Computed values

[r²SCAN-L] NbCr₂Se₆ (space group C2/m, No. 12): density of states within about 0.2 eV of the Fermi energy = 0.372 states/eV per atom, near-EF spin polarization = 48.39 %, highest spin moment of any atom = 2.784 μ_B
[DFT-PBEsol] NiAu₄Zn₃ (space group P4/mmm, No. 123), (110) surface, 4.4 Å thick film (remark: doubtful): density of states within about 0.2 eV of the Fermi energy = 0.485 states/eV per atom